Formula; Theory; Remark; ΔE_seg (reference: same defect in bulk IrAl, negative = segregation favored) [eV]
diffusion of the interstitial O along the Σ3 (112)[1-10] symmetric tilt grain boundary in CsCl-type IrAl; GGA-PBEsol; not checked against measurements; -1.83